DFT results

MgZrPtAg (space group F-43m) by LDA → theoretical band gap 0.00 eV
Ti2VFe (space group P4/mmm) by HSE06 → theoretical band gap 0.00 eV
MgTi2Ga2 (space group P4/mbm), (100) surface, 10.4 Å thick by EV93 → theoretical band gap 0.00 eV
IrPtGe2 (space group P21/m), (010) surface, 5.5 Å film by PBEsol → theoretical band gap 0.00 eV
BaMgBiH (space group P4/nmm), (100) surface, 9.4 Å thick by HSE06 → theoretical band gap 1.55 eV
V4Cr5 (space group I4/mmm), (110) surface, 12.2 Å thick by HSE06 → theoretical band gap 0.00 eV
GaAlNSb (space group Cc), (010) surface, 3.7 Å thick by PBEsol → theoretical band gap 1.61 eV
TiTa (space group P4/mmm), (110) surface, 8.2 Å film by HSE03 → theoretical band gap 0.00 eV